compound & symmetry & case & functional & remark & result \\
\hline
formation of IrH(Me-amd)I(CO)2 from Ir(Me-amd)(CO)2 and HI by gas-phase oxidative addition & - & Me-amd: N,N'-dimethylacetamidinate & transition-state theory with Eckart tunneling on ωB97M-V//ωB97X-D3(BJ) & this method missed its lab check on rates; overstated, as the saddle lies below the reactants; may be far slower at low pressure & log10(k_∞/cm³ molecule⁻¹ s⁻¹) at 100 °C -14.5; log10(k_∞/cm³ molecule⁻¹ s⁻¹) at 200 °C -14.5; log10(k_∞/cm³ molecule⁻¹ s⁻¹) at 300 °C -14.4; log10(k_∞/cm³ molecule⁻¹ s⁻¹) at 400 °C -14.3 \\
amorphous InGaZnO4 of low density (5.24 g/cm³) & - & Ga atom (bonded to 4 O; 3.69 Å from the defect) at interstitial H (charge +1; as a hydroxyl; nearest metals Zn at 2.5 Å, Zn at 2.6 Å, Ga at 3.3 Å, Zn at 3.4 Å and In at 3.4 Å) & r2SCAN meta-GGA & not checked against measurements; a learned potential made the glass; includes a lasting rearrangement of the glass; without the cell's charged background, about 0.2 eV higher per unit of positive charge; with the core hole its sign may differ & Ga 1s XPS binding energy shift (initial-state approximation) referenced to the mean of all Ga sites in the defect-free film -0.16 eV; ΔE_B(Ga 1s, initial state) with respect to the same site in the defect-free cell -0.07 eV \\
aluminum antimonide (AlSb) & No. 216 & aluminum-site hafnium, q = +1, no scattering by free electrons or holes & r2SCAN + T-matrix and Boltzmann transport & this method missed its lab check on dopants that give free carriers; the defect's scattering is probably a little low & critical defect concentration for a 10% drop in κ_L at 300 K 2.3e+18 per cm³; critical defect concentration for a 50% drop in κ_L at 300 K 3.4e+19 per cm³ \\
amorphous In-Ga-Zn oxide (In:Ga:Zn = 4:2:3) & - & O atom (bonded to 2 In and 2 Ga; 3.37 Å from the defect) at an O vacancy with one H 2.2 Å away (charge -1; as H on metal; the missing O was bonded to 2 In and 2 Ga; the metals nearest to the vacant site are In at 1.5 Å, Zn at 1.7 Å, In at 2.3 Å, Ga at 2.8 Å and Ga at 3.7 Å) & LAK on r2SCAN geometries & such values missed their lab check; a learned potential made the glass; metals trap two of the electrons, and in HSE06 such forms are almost never as stable as charge +1 & ¹⁷O QCC (C_Q) 2.55 MHz \\
diamond-cubic germanium & - & silicon-hydrogen pair (Si_{Ge}–H_{i}), at the measured lattice, charge 0, spin 1/2, about C3v symmetry, nucleus: Ge with 4 Ge at 2.44 to 2.45 Å, 7.66 Å from the atom with the most spin, mean of 3 alike & r2SCAN on HSE06 geometries & this charge is never the stable one; probably depends on the cell's size & local spin population from Voronoi analysis 0.008 electrons \\
palladium (Pd) & No. 225 & F–vacancy complex, F adjacent to 12 Pd, relative to the vacancy-free host and F2 gas & r2SCAN+rVV10 on rescaled r2SCAN geometries & not checked against measurements; run without spin, though r2SCAN would give the crystal moments & heat of solution without zero-point correction -0.14 eV; ΔE_sol (with r2SCAN ZPE correction) -0.16 eV \\
the reaction Si2H6* → SiH3SiH2* + H* on Rh(211) precovered with 5.6 Cl per nm² & - & 1.07 nm² cell & harmonic transition-state theory on r2SCAN+rVV10//rev-vdW-DF2 & the same calculation in rev-vdW-DF2 missed its lab check on clean surfaces' barriers; an adsorbed state may be short-lived; only a state on top of the layer, and a chemisorbed one may have been missed; it may split as it lands; the saddle has no imaginary mode on a rigid slab; the saddle is mainly another motion than the bond's breaking; the slab's lower magnetic state isn't used & log10 of the rate constant of the forward reaction in s⁻¹ at 200 °C 11.1; log10 of the rate constant of the forward reaction in s⁻¹ at 300 °C 11.2; log10 of the rate constant of the forward reaction in s⁻¹ at 400 °C 11.3 \\
wurtzite gallium nitride & - & iron-lithium pair (Fe_{Ga}–Li_{Ga}), charge 0, spin 5/2, about C1 symmetry, nucleus: N with 1 Fe at 1.85 Å, 2 Ga at 1.95 to 1.96 Å and 1 Li at 2.15 Å, 1.85 Å from the atom with the most spin & HSE06 hybrid DFT & the ground state is unsure; may be spin-contaminated & smallest-magnitude principal value of the ¹⁴N hyperfine tensor 6.15 MHz; intermediate-magnitude principal value of the ¹⁴N hyperfine tensor -8.13 MHz; largest-magnitude principal component of the nitrogen-14 hyperfine interaction 8.29 MHz; part of the ¹⁴N hyperfine constant a_iso due to core-electron spin polarization 3.19 MHz \\